Within LDA (VWN), Au5Co (space group Cmmm, No. 65) is found to have a net spin moment of 0.27 μB/atom. CrF5Mg (space group C2/c, No. 15) was studied in r2SCAN, where its net spin moment equals 0.43 μB/atom. LaScPtFeZn4 (space group Amm2) was studied in r2SCAN, where its net spin moment equals 0.26 μB/atom. CuMn2Ni5 (space group I4/mmm, No. 139) was studied in PBEsol, where its net spin moment equals 1.08 μB/atom. Within r2SCAN, Gd3S2F4 (space group I4/mmm) (+3% uniaxial strain along [001]) is found to have a net spin moment of 2.29 μB/atom. Within r2SCAN, AlCo2NiPt2 (space group C2/m, No. 12) (+3% axial strain in the [001] direction) (remark: doubtful: the cells may be in different spin or electronic states, so their differences needn't come from the stated change) is found to have a net spin moment of 0.74 μB/atom. Hf2O8TiV (space group Pmm2, No. 25) (pressure: 3 GPa) was studied in SCAN, where its net spin moment equals 0.08 μB/atom. copper monoxide (space group Cmce, No. 64) (lattice parameters set to SnO values) was studied in rev-vdW-DF2, where its net spin moment equals 0.50 μB/atom. BiFeNbO6Sr (space group R3, No. 146) was studied in PBEsol+SOC, where its net spin moment equals 0.40 μB/atom. Within PBEsol, Fe2ZnSi (space group P4/mmm) (+3% uniaxial strain along [001]) is found to have a net spin moment of 0.34 μB/atom. MoTlOCl4 (space group C2) (+1% uniaxial strain along [001]) was studied in r²SCAN50, where its net spin moment equals 0.14 μB/atom. Within HSE12, Cr2FePt9 (space group P4/mmm) is found to have a net spin moment of 1.14 μB/atom.